Calculated properties

When an added F atom (bonded to 2 Al at 1.78 to 1.79 Å with an angle of 152°; 1.2 Å into the amorphous Al2O3 from the interface) at an O vacancy with added 2 F (charge 0; 0.9 Å into the amorphous Al2O3 from the interface) in a stack of amorphous Al2O3 on (-201) β-Ga2O3 is calculated with r2SCAN ΔSCF on HSE06 geometries (remark: atoms' shifts narrowly missed their lab check; one small model of the interface; the glass has partly ordered), the core-level F 1s binding energy (from the valence band maximum of β-Ga2O3, calibrated to one measured line) is 684.00 eV.